According to r²SCAN, SrIr2SiAs (P4/nmm) has an energy of formation of -0.80 eV per atom.